Computed values

[v2-sregTM] Pt2CuAl (space group P2/m), -2% uniaxial strain along [001]: mean density of states in a window of roughly ±0.2 eV centred on EF = 0.471 states/eV per atom, average electron speed at the Fermi level = 5.065 10⁵ m/s
[r²SCAN] Mo6NiGa (space group Pm-3): mean density of states in a window of roughly ±0.2 eV centred on EF = 0.684 states/eV per atom
[LDA] Pt5ZnP (space group P4/mmm), at 10 GPa: mean density of states in a window of roughly ±0.2 eV centred on EF = 0.442 states/eV per atom
[r²SCAN] NbNiSi (space group Imma): mean density of states in a window of roughly ±0.2 eV centred on EF = 0.640 states/eV per atom
[r²SCAN] Ni2Zn3Zr (space group P6/mmm) (remark: doubtful: the average over energy may be far from the value at the Fermi level itself, and can even change the other way): mean density of states in a window of roughly ±0.2 eV centred on EF = 0.653 states/eV per atom
[HSEsol] Al2Ga3Ti3 (space group Pmmm): mean density of states in a window of roughly ±0.2 eV centred on EF = 0.384 states/eV per atom, Hill-averaged shear modulus GH = 89.17 GPa, Young's modulus (Voigt–Reuss–Hill average) = 216.6 GPa, Poisson's ratio νH in the Hill approximation = 0.215, polycrystalline longitudinal sound velocity = 6.647 km/s, transverse sound velocity vt of the polycrystalline aggregate = 4.007 km/s
[HSE06] Fe5Mn2Pd (space group P4mm): mean density of states in a window of roughly ±0.2 eV centred on EF = 0.457 states/eV per atom, spin polarization near the Fermi level = -62.08 %, largest atomic spin magnetic moment = 3.793 μB
[v2-sregTM] MoSi2-type PdTi2: mean density of states in a window of roughly ±0.2 eV centred on EF = 0.633 states/eV per atom, average electron speed at the Fermi level = 4.182 10⁵ m/s
[r²SCAN] AlCo5Ga4 (space group P4/mmm), [110] axis strained uniaxially by -0.75% (remark: doubtful: the average over energy may be far from the value at the Fermi level itself, and can even change the other way): mean density of states in a window of roughly ±0.2 eV centred on EF = 0.547 states/eV per atom
[r²SCAN] CoAgCu6 (space group P2/m): mean density of states in a window of roughly ±0.2 eV centred on EF = 0.357 states/eV per atom, spin polarization near the Fermi level = -19.20 %, largest atomic spin magnetic moment = 1.879 μB
[PBEsol] Co2Ni2PdPt5 (space group P2/m), [100] axis strained uniaxially by +1%: mean density of states in a window of roughly ±0.2 eV centred on EF = 1.187 states/eV per atom, spin polarization near the Fermi level = -47.96 %, largest atomic spin magnetic moment = 1.931 μB, E(ε) − E(0) = 1.202 meV atom⁻¹, axial stress under uniaxial loading (tensile positive) = 2.935 GPa
[r²SCAN] Cu2GeSTe3Zn (space group Cm): mean density of states in a window of roughly ±0.2 eV centred on EF = 0.038 states/eV per atom
[LDA] 3R-calcium digermanide: mean density of states in a window of roughly ±0.2 eV centred on EF = 0.181 states/eV per atom, average electron speed at the Fermi level = 4.520 10⁵ m/s, Hill-averaged shear modulus GH = 43.46 GPa, Young's modulus (Voigt–Reuss–Hill average) = 104.7 GPa, elastic tensor component C11 = 113.3 GPa, elastic tensor component C12 = 31.09 GPa
[r²SCAN] O6Sr2TaZr (space group Fm-3m), [110] axis strained uniaxially by -0.5%: mean density of states in a window of roughly ±0.2 eV centred on EF = 0.197 states/eV per atom, E(ε) − E(0) = 0.202 meV atom⁻¹, axial stress under uniaxial loading (tensile positive) = -0.943 GPa
[PBEsol] CrN4NbTi2 (space group R3m), same cell size and shape as CrV2NbN4: mean density of states in a window of roughly ±0.2 eV centred on EF = 0.399 states/eV per atom, spin polarization near the Fermi level = -1.77 %, largest atomic spin magnetic moment = 1.981 μB
[HSE12s] Fe6InSb (space group P4/mmm): mean density of states in a window of roughly ±0.2 eV centred on EF = 0.243 states/eV per atom, spin polarization near the Fermi level = -38.95 %, largest atomic spin magnetic moment = 3.227 μB